DFT-PBE run on CsCl-type AlNi, [110] axis strained uniaxially by -2% finished: crystal density = 5.918 g cm⁻³, average nearest-neighbor distance ⟨dNN⟩ = 2.486 Å, d_min(Ni–first shell) = 2.486 Å, longest Ni–X distance (X = first-shell neighbor) = 2.514 Å, mean ε_trans = 0.615 %; vs measured: unstrained AlNi (Pm-3m): density = 5850 kg/m³